Simulation summary

| Compound | Symmetry | System | Theory | Remark | Result |
|---|---|---|---|---|---|
| ZnS | P42/mnm | (001) surface, 3.8 Å film | PBE+D3(BJ) | doubtful: it includes the strain energy of another functional's geometry | specific surface energy 0.6 J m-2 |
| Cu2 Ga1 O4 Sc1 | P-3m1 | Zn_Ga defect, 1 of 4 replaced | r2SCAN meta-GGA | - | energy of substitution 1.5 eV |
| Co7 Si6 Zr4 | Im-3m | - | SCAN | doubtful | density of states within about 0.4 eV of the Fermi energy 0.330 states/eV per atom |
| ordered Sn0.25Ge0.5Si0.25O2 | Pmmm | - | SevenNet-l3i5 (machine-learned potential) | - | polycrystalline shear modulus in the Voigt-Reuss-Hill approximation 122.4 GPa; Young's modulus (Voigt–Reuss–Hill average) 309.6 GPa; VRH Poisson's ratio 0.265; isotropic aggregate V_P 8.113 km s⁻¹; polycrystalline transverse sound velocity 4.588 km s⁻¹; Debye temperature derived from elastic moduli 705.2 K |
| ordered MgGe0.5Si0.5O3 | R3 | neutral Si_Mg defect (site 2 of 2), supercell size: 40 atoms, reference: pure elements | MACE-MPA-0+D3(BJ) (machine-learned potential) | - | defect formation energy 4.3 eV |
| CuPt-ordered Ga0.5Al0.5As | - | Ge_Ga defect, 1 of 7 replaced | SCAN | - | computed widest gap in the density of states around E_F 0.793 eV; computed electronic gap between occupied and empty levels 0.000 eV |
| Cd2AsPTe6 | Cm | - | PBE+D3(BJ) | - | heat of formation 0.0 eV per atom |
| indium gallium zinc oxide | R3m | neutral Li_i defect, supercell size: 28 atoms, reference: pure elements | SevenNet-l3i5 (machine-learned potential) | - | defect formation energy -0.2 eV |